DFT results

HISS run on baddeleyite-type hafnia, Y on the Hf site next to an O monovacancy, 3-fold Hf-coordinated O site, mean distance 2.08 Å, total magnetic moment 0 μB for q = -1 and 1 μB for q = -2 (remark: the pair isn't bound at some charges; the host also self-traps holes; such values missed their lab check) finished: vertical emission energy for radiative capture of a hole by the defect in charge state -2 = 5.46 eV
DD-r2SCAN run on 4H-SiC in P63mc, vanadium (V, which isn't a vacancy) on Si's site next to interstitial H, on the quasi-cubic site of Si, net spin 1 μB at charge -1 and 2 μB at charge -2 (remark: such values missed their lab check) finished: E_em for electron capture at q = -1 (vertical, if radiative) = 0.58 eV, vertical photoionization energy for electron emission from charge state -2 = 1.29 eV, vertical emission energy for radiative capture of a hole by the defect in charge state -2 = 2.21 eV, vertical photoionisation energy for hole release from charge state -1 = 2.92 eV